{"formula": "ordered YScSe1.5S0.5", "sg": "Pm", "case": "-3% biaxial strain in (001), no Poisson relaxation", "xc": "HISS", "density of states within about 0.2 eV of the Fermi energy [states/eV per atom]": 0.126, "strain energy per atom [meV per atom]": 26.34, "avg. in-plane stress (+ = tension) [GPa]": -7.051}
{"formula": "WMoO5", "sg": "Amm2", "xc": "HISS+SOC", "density of states within about 0.2 eV of the Fermi energy [states/eV per atom]": 0.223}
{"formula": "Ga5RuY", "sg": "P4/mmm", "xc": "MS2", "density of states within about 0.2 eV of the Fermi energy [states/eV per atom]": 0.324}
{"formula": "epsilon-Ag3Sn", "sg": "Pmmn", "case": "-0.75% uniaxial strain along [010]", "xc": "HISS", "remark": "doubtful", "density of states within about 0.2 eV of the Fermi energy [states/eV per atom]": 0.205}
{"formula": "TiCuNi2", "sg": "I4/mmm", "xc": "MVS", "density of states within about 0.2 eV of the Fermi energy [states/eV per atom]": 0.443, "mean Fermi speed [10⁵ m/s]": 3.983}
{"formula": "delta-WN", "case": "+2% biaxial strain in (10-10), no Poisson relaxation", "xc": "GGA-PBEsol", "density of states within about 0.2 eV of the Fermi energy [states/eV per atom]": 0.530, "mean Fermi speed [10⁵ m/s]": 6.956, "strain energy per atom [meV per atom]": 23.95, "avg. in-plane stress (+ = tension) [GPa]": 18.04}
{"formula": "Zn3C", "sg": "R-3m", "xc": "HSE06 hybrid DFT", "density of states within about 0.2 eV of the Fermi energy [states/eV per atom]": 0.277, "mean Fermi speed [10⁵ m/s]": 9.174}
{"formula": "Rh3Ca2", "sg": "Immm", "xc": "BEEF-vdW", "density of states within about 0.2 eV of the Fermi energy [states/eV per atom]": 0.914, "spin polarisation near the Fermi level [%]": -37.09, "maximum atom-resolved spin moment [μB]": 0.409}
{"formula": "PbTa2", "sg": "I4/mmm", "case": "-3.6% biaxial strain in (110), no Poisson relaxation", "xc": "PBEsol+SOC", "density of states within about 0.2 eV of the Fermi energy [states/eV per atom]": 0.400, "mean Fermi speed [10⁵ m/s]": 4.673}
{"formula": "ZrSi2", "sg": "P6422", "xc": "GGA-PBEsol", "density of states within about 0.2 eV of the Fermi energy [states/eV per atom]": 0.439}
{"formula": "Ca2PdZn3", "sg": "R-3m", "xc": "r2SCAN meta-GGA", "density of states within about 0.2 eV of the Fermi energy [states/eV per atom]": 0.553, "Drude ħω_p (rms average over x, y and z) [eV]": 5.965, "unscreened plasma energy in the basal plane [eV]": 6.175, "intraband plasma frequency ωp (E ∥ c) [eV]": 5.521, "direction-averaged ρλ [10⁻¹⁶ Ω m²]": 10.22, "(ρλ)_ab [10⁻¹⁶ Ω m²]": 9.628}
{"formula": "Pd3Te2", "sg": "R32", "xc": "DFT-LDA", "density of states within about 0.2 eV of the Fermi energy [states/eV per atom]": 0.319}